Computed values

Within rev-vdW-DF2, Mo(111) slab with a CH3C adsorbate layer (lateral cell area: 1.2 nm²) (remark: at best metastable in rev-vdW-DF2) is found to have a work function at a coverage of 10.0 per nm² of 3.23 eV, an average Bader charge per adsorbate at a coverage of 10.0 nm⁻² of -0.83 e, a work function at a coverage of 10.8 per nm² of 3.31 eV and an average Bader charge per adsorbate at a coverage of 10.8 nm⁻² of -0.80 e.

A full inhibitor layer of (diethylamino)trimethylsilane (bound by SiMe3(NEt2) → SiC7H18N* + ½ H2) on bare (0001) face of ruthenium (in-plane cell area 1.57 nm², areal density of 1.9 molecules/nm²) was studied in r2SCAN+rVV10, where its electronic work function (eWF) equals 3.22 eV.